C14H2F10N2 (P2_1/c) by r2SCAN+rVV10 shifted to the HSE06 gap => direct absorption onset at α = 1 μm⁻¹ 3.34 eV, calculated absorption onset energy minus bandgap 0.05 eV, direct absorption onset at α = 10 μm⁻¹ 3.38 eV, direct contribution to the absorption coefficient at 589 nm 0.00 per μm, ideal solar cell efficiency η (thickness L = 0.5 μm, direct absorption) 2.0 %
NiCoP2O7 (C2) by r2SCAN+U shifted to the HSE06 gap => direct absorption onset at α = 1 μm⁻¹ 5.14 eV, calculated absorption onset energy minus bandgap 0.24 eV, direct absorption onset at α = 10 μm⁻¹ 6.14 eV, direct contribution to the absorption coefficient at 589 nm 0.00 per μm, ideal solar cell efficiency η (thickness L = 0.5 μm, direct absorption) 0.0 %